Calculated properties

V6IrGe [Pm-3], neutral V-on-Ge antisite, 32-atom cell; rev-vdW-DF2; near-Fermi-level density of states (DOS, window half-width ≈ 0.4 eV): 0.981 states/eV per atom
Hf-Rh-Sn compound Hf6RhSn2 [P-62m], Sn_Hf[0] (13-fold site), 27-atom host supercell; MS0; near-Fermi-level density of states (DOS, window half-width ≈ 0.4 eV): 0.759 states/eV per atom
tantalum tungsten silicide TaWSi4 [C2/m], v_Si[0] (next to 5 Si, 2 Ta and 3 W), 36-atom host supercell; BLYP; near-Fermi-level density of states (DOS, window half-width ≈ 0.4 eV): 0.336 states/eV per atom
titanium tungsten molybdenum selenide Ti2WMoSe8 [Imm2], Cl_Se (site 3 of 4), 1 of 16 replaced; GFN1-xTB (tight binding) (remark: doubtful: it relaxed to a cell whose proportions differ from the given one's by over 8%); near-Fermi-level density of states (DOS, window half-width ≈ 0.4 eV): 0.676 states/eV per atom
In-Al compound InAl5 [P4/mmm]; HSE06; near-Fermi-level density of states (DOS, window half-width ≈ 0.4 eV): 0.393 states/eV per atom
NbPtSe2Te2, 2D slab; rSCAN; near-Fermi-level density of states (DOS, window half-width ≈ 0.4 eV): 0.483 states/eV per atom
yttrium nickel tin germanide Y2Ni4SnGe3 [P-4m2], Ge_i[0], 30-atom host supercell; rVV10; near-Fermi-level density of states (DOS, window half-width ≈ 0.4 eV): 0.539 states/eV per atom
Ca-Zn-Ga compound Ca2Zn7Ga [P-4m2]; r²SCAN+D3(BJ)-ATM; near-Fermi-level density of states (DOS, window half-width ≈ 0.4 eV): 0.389 states/eV per atom
strontium molybdenum aluminum oxide Sr4MoAlO8 [Cmmm], v_O[0] (next to 1 Al), 28-atom host supercell; r²SCAN+D3(BJ); near-Fermi-level density of states (DOS, window half-width ≈ 0.4 eV): 0.161 states/eV per atom; spin polarization around the Fermi energy: 93.26 %; net spin magnetisation per cell: 4 μB
Y-Ir-Al compound Y2IrAl3 [P63/mmc], Ca_Y, 1 of 12 replaced; r2SCAN; near-Fermi-level density of states (DOS, window half-width ≈ 0.4 eV): 0.451 states/eV per atom
Co-Ga compound CoGa5 [I4/mcm], v_Ga[0] (9-fold site), 24-atom host supercell; r2SCAN; near-Fermi-level density of states (DOS, window half-width ≈ 0.4 eV): 0.366 states/eV per atom
silver oxide Ag3O [P-31m]; vdW-DF-cx; near-Fermi-level density of states (DOS, window half-width ≈ 0.4 eV): 0.220 states/eV per atom